Simulation summary

Calculations on Cu2FeSiS4(0 1 0) surface (#31) (terminated by Cu2S2 over SiS) with r²SCAN yield a moment within spheres of topmost atoms (Fe) of 3.24 μB.
Calculations on Sr2CoTeO6(0 1 1) surface (#14) (terminated by a half-occupied layer of Co over O) with r2SCAN+U yield a moment within spheres of topmost atoms (Co) of 2.35 μB.
With r²SCAN, we obtain for Co2Ga3(0001) surface (#164) (terminated by Ga over Co) a moment within spheres of topmost atoms (Co) of 0.23 μB.
Calculations on MnTa2Se4(2 0 -1) surface (#12) (terminated by Se over Se and Ta) with r²SCAN yield a moment within spheres of topmost atoms (Mn) of 4.31 μB.
With r2SCAN+rVV10, we obtain for NdScSb(0 0 1) surface (#139) (terminated by Nd over Sb) (remark: 4f moments left out) a moment within spheres of topmost atoms (Sc) of 0.62 μB.
With r2SCAN+U+rVV10, we obtain for Ca3Fe2O5Cl2(1 0 3) surface (#139) (terminated by a half-occupied layer of Ca over Cl) a moment within spheres of topmost atoms (Fe) of 3.68 μB.
With r2SCAN+U, we obtain for La2NiScO6(1 1 1) surface (#14) (terminated by 4 O over O) a moment within spheres of topmost atoms (Ni) of 0.96 μB.
With r²SCAN, we obtain for TiTa2O6(0 0 1) surface (#136) (terminated by a half-occupied layer of TiO2 over TaO2) a moment within spheres of topmost atoms (Ti) of 0.01 μB.
With r²SCAN, we obtain for Sr2CuF6(0 0 1) surface (#64) (terminated by a half-occupied layer of F over 2 F and Sr2Cu) a moment within spheres of topmost atoms (Cu) of 0.75 μB.
Calculations on the (0001) surface of hexagonal Sc3In (P63/mmc) (ending in Sc3In over Sc3In) with r²SCAN yield a moment within spheres of topmost atoms (Sc) of 0.64 μB.
Calculations on MgFeF4(1 0 0) surface (#65) (terminated by F over MgFeF2) with r2SCAN+U yield a moment within spheres of topmost atoms (Fe) of 3.42 μB.
Calculations on CuCd2(PO4)2(0 1 1) surface (#2) (terminated by Cd over O) with r²SCAN yield a moment within spheres of topmost atoms (Cu) of 0.70 μB.